Task: estimate the r²SCAN+rVV10 result for Y-doped, O-deficient tetragonal Hf0.5Zr0.5O2 (P42/nmc) with Y on 6.25% of cation sites and compensating vacancies on 1.56% of O sites (in-plane lattice fixed to the polar phase's (001) plane at 0% biaxial strain, most stable orientation of this phase, one Hf15Zr15Y2O63 special quasirandom structure) (remark: the tetragonal cell is distorted, and is tetragonal only on average).
Answer: mean net Bader charge of Y 2.26 e, mean net Bader charge of Hf 2.73 e, mean net Bader charge of Zr 2.69 e and mean net Bader charge of O -1.36 e